DFT results

HSE06 run on beta-Si3N4, [0001] axis strained uniaxially by -2% finished: theoretical band gap = 6.0 eV [observed: unstrained Si3N4 (amorphous): band gap 5.0 eV (stoichiometric)]
TASK run on K2PtSe2 in Immm, on the lattice of K2PtS2 finished: theoretical band gap = 1.6 eV